Q: What does MS0 give for an AuSn(110) slab (Pm-3m, cubic) (slab thickness = 14.8 Å)?
A: The electronic DOS in a window of about ±0.2 eV centered on the Fermi energy is 0.430 states/eV per atom.

Task: estimate the DFT-HSE06 result for the (001) surface of NiTi (P21/m) (4.6 Å film).
Answer: electronic DOS in a window of about ±0.2 eV centered on the Fermi energy 0.454 states/eV per atom

Task: estimate the DFT-HSE06 result for an AlZn3(110) slab (P4/mmm, tetragonal) (slab thickness = 5.9 Å) (remark: doubtful).
Answer: electronic DOS in a window of about ±0.2 eV centered on the Fermi energy 0.405 states/eV per atom

Q: What does DFT-HSE06 give for a CuHf6Zn5(001) slab (Immm, orthorhombic) (slab thickness = 6.9 Å)?
A: The electronic DOS in a window of about ±0.2 eV centered on the Fermi energy is 0.586 states/eV per atom.

Q: What does DFT-HSE06 give for an AlAu2Sc(110) slab (Fm-3m, cubic) (slab thickness = 6.9 Å) (remark: doubtful)?
A: The electronic DOS in a window of about ±0.2 eV centered on the Fermi energy is 0.370 states/eV per atom.

Q: What does DFT-HSE06 give for a CHfNZr(11-20) slab (P3m1, trigonal) (slab thickness = 8.0 Å)?
A: The electronic DOS in a window of about ±0.2 eV centered on the Fermi energy is 0.239 states/eV per atom.

Task: estimate the r2SCAN+D3(BJ)-ATM result for a two-dimensional structure of S4Se2Sn2Ta (C2/m, monoclinic) (2-layer stack).
Answer: electronic DOS in a window of about ±0.2 eV centered on the Fermi energy 0.189 states/eV per atom

Task: estimate the DFT-HSE06 result for the (100) surface of Sr2Pd4P3 (I-4m2) (4.2 Å film).
Answer: electronic DOS in a window of about ±0.2 eV centered on the Fermi energy 0.324 states/eV per atom